formula	symmetry	case	functional	remark	result
hexagonal lanthana	P-3m1	H_i–N_O, charge 0, on the O site with 6 La at 2.73 Å, atom: O with 4 La at 2.33 to 2.44 Å, 4.8 Å from the defect	r2SCAN	-	Bader charge of O (ground state) -1.36 e; change in the Bader charge of O (from the perfect crystal) 0.00 e
SiMe3(NMe2) adsorbed on Ge(100)-(2×1), with one H on each dimer atom	-	molecular adsorption, coverage 0.78 nm⁻²	rev-vdW-DF2//r2SCAN+rVV10	not checked against measurements	adsorption energy (negative if bound) -0.44 eV
quartz (silica)	P3_221	B_Si–Al_Si, charge -1, C1 symmetry, atom: the defect's B, with 4 O as neighbours	r2SCAN	-	on-site force constant (stiffest axis, with all other atoms held) 32.8 eV/Å²; on-site force constant (middle axis, with all other atoms held) 25.6 eV/Å²; on-site force constant (softest axis, with all other atoms held) 17.6 eV/Å²
tetragonal (P42/nmc) Hf0.5Zr0.5O2 with Ce on 6.25% of the cation sites	-	clamped to the polar phase's (001) plane at 0% biaxial strain, in its own lowest orientation, one quasi-random Hf15Zr15Ce2O64 cell	HSE06 on r2SCAN+rVV10 geometries	the same calculation in r2SCAN+rVV10 missed its lab check	energy relative to the polar Pca21 film 47.8 meV per formula unit
the reaction SiF4* → SiF3* + F* on Ni-terminated δ-Ni2Si(100) (axes b < a < c)	-	-	RPBE//rev-vdW-DF2	-	energy of the transition state relative to the gas-phase reactant 1.24 eV
silicon (Si)	-	S_Si, net spin moment: 0 μB for charge +2, 1 μB for charge +1	HSE06	-	mass-weighted displacement ΔQ between the charge states (+2/+1) 0.42 amu^½ Å; largest displacement of an atom between the charge states (+2/+1) 0.02 Å
pair of neutral Mn and Co atoms in vacuum	-	head-on approach along the lowest potential curve found, at the stated c.m. energy	scalar-relativistic r2SCAN	not checked against measurements	distance of closest approach (at 1000 eV) 0.515 Å; distance of closest approach (at 3000 eV) 0.3597 Å
the aqueous reaction H2O + Si(OH)(OSiH3)(NHSiH3)2 → SiH3(OH) + Si(OH)2(NHSiH3)2	-	undissociated molecules at 1 mol/L in pure water, no explicit solvent	DLPNO-CCSD(T)/CBS//B3LYP-D4 plus ωB97M-V/SMD solvation	checked against only a few measurements	Gibbs energy of reaction at 25 °C 9.5 kJ/mol
a-TiO2(101) (a = anatase), initially bare, with 3.4 O per nm² each replaced by 2 F	-	reaction O(surface) + 2 HF(g) → 2 F(surface) + H2O(g), 1.16 nm² surface cell	r2SCAN+rVV10	not checked against measurements	mean reaction energy (from zero up to this coverage) -1.54 eV; mean reaction energy (from 2.6 per nm² up to this coverage) -1.52 eV
a-HfO2 with a surface OH coverage of 6.7 per nm²	-	reaction O-H* + Ru(EtCp)2 → O-Ru(EtCp)* + EtCpH (Ru(EtCp)2 = bis(ethylcyclopentadienyl)ruthenium) at a full inhibitor layer of trimethoxy(propyl)silane (bound by Si(nPr)(OMe)3 + H* → SiC5H13O2* + CH4O; 2.5 per nm²), less one molecule per cell,, 1.19 nm² supercell	ωB97M-V//r2SCAN+rVV10	not checked against measurements; a surface atom is drawn up, over an unknown barrier; an unconfirmed saddle; one patch of a glass that a learned potential made	transition-state energy (relative to the separated reactants) 2.62 eV; activation barrier (from the adsorbed state) 3.77 eV; shift of the transition-state energy by the inhibitor (inhibited less uninhibited surface, each at its best site) 1.71 eV
a-Al2O3 with a surface OH coverage of 7.2 per nm²	-	SiH4 adsorbed, 1.11 nm² supercell	ωB97M-V//r2SCAN+rVV10	not checked against measurements; includes a surface proton's move; one patch of a glass that a learned potential made; the slab has a lower form	molecular adsorption energy (negative if bound) -0.51 eV
amorphous oxide with a metal composition of In:Ga:Zn = 3:2:1	-	In atom (bonded to 5 O at 2.03 to 2.34 Å), non-defective cell, melt-quench realization 1	r2SCAN with semicore states	such values missed their lab check, which had only other elements; a learned potential made the glass	quadrupole coupling C_Q of ¹¹⁵In 177 MHz
free-standing Hf0.5Zr0.5O2 slab (parent phase: tetragonal P42/nmc, orientation: (110), cation layers: 2)	-	indexed on a 3.6 × 3.6 × 5.2 Å cell, Hf and Zr in alternate planes, in-plane lattice relaxed, with areas as cut, bare, held to its symmetry	r2SCAN+rVV10	not checked against measurements	energy of the crystal that it was cut from relative to the bulk monoclinic (P21/c) phase 94.9 meV per cation
an adlayer of CH on Si-terminated IrSi(011) (axes b < a < c)	-	1.57 nm² cell	rev-vdW-DF2	not checked against measurements	mean formation energy per adsorbate (0.6 per nm², against CH4(g) and H2(g)) 1.84 eV
gaseous BiS⁺	-	cation of: bismuth monosulfide	ωB97M-V//ωB97X-D3(BJ)	-	ground-state spin multiplicity 1
W(C2H5)F4_ads on tungsten (110)	-	-	r2SCAN+rVV10//rev-vdW-DF2	the same calculation in rev-vdW-DF2 missed its lab check; some starts fell apart, so it may be short-lived	formation energy (against W(s), CH4(g), HF(g) and H2(g)) -3.44 eV
gas-phase ion-pair formation e⁻ + CuCp2 → CuCp⁺ + Cp⁻ + e⁻	-	-	B2GP-PLYP-D3(BJ)//ωB97X-D3(BJ)	not checked against measurements	thermochemical threshold energy at 0 K 7.21 eV
gas-phase EI fragmentation MoHF3 + e⁻ → [MoHF2]⁺ + F + 2e⁻	-	-	B2GP-PLYP-D3(BJ)//ωB97X-D3(BJ)	not checked against measurements	thermochemical threshold energy at 0 K 14.18 eV
Ag_2 cluster on monolayer WS2	-	lowest-energy isomer identified, without surface reaction	PBEsol	the same calculation in r2SCAN+rVV10 missed its lab check	binding energy per atom against isolated adatoms (positive if bound) 0.62 eV; energy to detach one atom as an isolated adatom 1.24 eV; energy per atom relative to the bulk metal 1.80 eV; binding energy per atom against free atoms (positive if bound) 1.29 eV
YPd2Al	P6_3/mmc	at the r2SCAN equilibrium geometry	PBEsol	-	product ρλ of resistivity and mean free path (constant mean free path, along a) 10.5 ×10⁻¹⁶ Ω m²; product ρλ of resistivity and mean free path (constant mean free path, along c) 15.5 ×10⁻¹⁶ Ω m²; product ρλ of resistivity and mean free path (constant mean free path, from the conductivity's mean over directions) 11.8 ×10⁻¹⁶ Ω m²
the reaction NiCl* → Ni* + Cl* on Ni(111)	-	-	harmonic transition-state theory on RPBE//rev-vdW-DF2	-	log10 of the forward rate constant in s⁻¹ (200 °C) 8.5; log10 of the forward rate constant in s⁻¹ (300 °C) 9.2; log10 of the forward rate constant in s⁻¹ (400 °C) 9.6; log10 of the backward rate constant in s⁻¹ (300 °C, per site at unit coverages) 10.6
amorphous LaAlO3	-	reaction La-O + NH3 → La-NH2 + H-O of one molecule with one La-O bond, at one 2.37 Å bond picked for a low product, with the attacked La bonded to 6 O, and the leaving O to 4 La at angles of 96°, 115° and 138° to the bond	rev-vdW-DF2 on r2SCAN+rVV10 geometries	barely checked against measurements; a learned potential made the glass; other bonds change too; probably about 0.2 eV too low, to judge by coupled cluster on molecules; the search is unsure in glasses with a metal; the attacked bond doesn't fully break	transition-state energy (relative to the free gas and the empty glass) 1.07 eV
gaseous Cr(CO)5	-	name: pentacarbonylchromium	PBE0-D3(BJ)//ωB97X-D3(BJ)	not checked against measurements	adiabatic electron affinity 2.22 eV; anion vertical detachment energy 2.47 eV
porous OSG (SiCOH) with CH3/Si = 2/3 (Si27C18O45H54 cell)	-	reaction Si-O + H2O → Si-OH + H-O of one molecule with one Si-O bond, site selected as typical, Si–O distance 1.63 Å, first shell of 3 O and 1 C for the attacked Si and 2 Si for the leaving O, Si–O–Si = 133°	transition-state theory on r2SCAN+rVV10	not checked against measurements; the glass is a bond-switching model; may be several orders of magnitude too high; no tunnelling or back reaction	log10 of the rate constant in s⁻¹ (once the molecule is beside the bond, 25 °C) -16.4; log10 of the rate per bond in s⁻¹ (in equilibrium with the gas at 1 bar, 25 °C) -18.3